Within r2SCAN+rVV10, La1 Ru1 Si1 in No. 129 is found to have an enthalpy of formation of -0.8 eV atom⁻¹.